Computed values

CsCl-type RuTi by PET-MAD-S 1.6 (machine-learned potential) → vL (polycrystal) 5.977 km/s, speed of sound (shear waves, polycrystal) 3.475 km/s, Debye temperature from elastic wave velocities 470.6 K
rock salt hafnium monocarbide, under an applied pressure of 12 GPa by PET-OMAD-S (machine-learned potential) → vL (polycrystal) 6.140 km/s, speed of sound (shear waves, polycrystal) 3.601 km/s, Debye temperature from elastic wave velocities 523.8 K; vs experiment: HfC (NaCl type, Fm-3m) at ambient pressure: Debye temperature = 549 K (calorimetric)